triclinic S (elemental sulfur) (space group P-1), at p = 0.5 GPa
functional: PBEsol+D3
remark: doubtful
mean electron effective mass: 1.02 electron masses

rhombohedral Sr2BiSbO6 (space group R-3), at p = 4 GPa
functional: PBEsol+D3
mean electron effective mass: 0.47 electron masses

orthorhombic CO2 (carbon dioxide) (space group Pnma), at p = 0.5 GPa
functional: LDA
mean electron effective mass: 0.99 electron masses

orthorhombic Cs2AuBi (space group Cmcm)
functional: LDA
mean electron effective mass: 0.20 electron masses

orthorhombic NaTlAu2I4 (space group I222)
functional: GAM
remark: doubtful
mean electron effective mass: 0.89 electron masses

cubic C12O12Ru4S4 (space group I-43m), at p = 4.5 GPa
functional: optB88-vdW
mean electron effective mass: 2.58 electron masses

Hf2ZrSn2Se10 (space group P-3m1)
functional: EV93
mean electron effective mass: 0.54 electron masses

monoclinic ordered Ba0.75Sr0.25PdTe (space group C2)
functional: PBEsol
remark: doubtful: the gap is so narrow that the bands may be inverted
mean electron effective mass: 0.16 electron masses

trigonal Mg2Al2Se5 (space group P-3m1), shear strain of +1.5% between the [1-100] and [0001] directions
functional: rev-vdW-DF2
mean electron effective mass: 0.17 electron masses

α-krypton(II) fluoride, at p = 1 GPa
functional: rev-vdW-DF2
mean electron effective mass: 0.99 electron masses

orthorhombic CsRbAgBi (space group Ama2)
functional: optB88-vdW
mean electron effective mass: 0.17 electron masses

Sn3SiS4Se4 (space group P2/m), +0.75% biaxial strain in the (100) plane
functional: r2SCAN+D3(BJ)
mean electron effective mass: 0.38 electron masses

orthorhombic SnSi2O6 (space group C222)
functional: PBEsol
mean electron effective mass: 0.62 electron masses

rhombohedral CsBiSSe (space group R3m), under biaxial strain of -1.6% in the (0001) plane
functional: r2SCAN+SOC
mean electron effective mass: 0.25 electron masses

tetragonal Sr4PbO5 (space group I4/mmm)
functional: LAK
mean electron effective mass: 0.25 electron masses

tetragonal BaSr2MgSb2O (space group I4mm)
functional: r²SCAN
mean electron effective mass: 0.15 electron masses